Computed values

formula, system, functional, remark, "log10 of the site-normalised net rate (s⁻¹) at 150 °C, parallel reactions not considered", "log10 of the site-normalised net rate (s⁻¹) at 250 °C, parallel reactions not considered", "log10 of the site-normalised net rate (s⁻¹) at 350 °C, parallel reactions not considered"
amorphous SiO2 with 4.1×10¹⁴ OH/cm², "reaction [C2H3O2]* + Mo(NtBu)2(NMe2)2 → NMe2* + [C2H3O2]Mo(NtBu)2(NMe2) (Mo(NtBu)2(NMe2)2 = bis(tert-butylimido)bis(dimethylamido)molybdenum) at a full inhibitor layer of acetic acid (bound by AcOH + OH* → C2H3O2* + H2O; 3.4 per nm²), A = 1.45 nm², P = 10 Pa", transition-state theory on optB88-vdW//r2SCAN+rVV10, "not checked against measurements; from a constrained structure, not a true saddle; one patch of a glass that a learned potential made; the slab has a lower form; with estimated vibrations", -6.0, -5.7, -5.5
clean ruthenium (0001) surface, "reaction Ru(EtCp)2 → C14H17Ru* + H* (by C-H scission; Ru(EtCp)2 = bis(ethylcyclopentadienyl)ruthenium) at a full inhibitor layer of ethanol (bound by EtOH → C2H5O* + ½ H2; 5.7 per nm²), less one molecule per cell,, A = 1.57 nm², P = 10 Pa", transition-state theory on optB88-vdW//r2SCAN+rVV10, "not checked against measurements; an unconfirmed saddle; assumes that the H is carried off; the inhibitors move aside, over an unknown barrier; with estimated vibrations", -2.2, -2.1, -2.0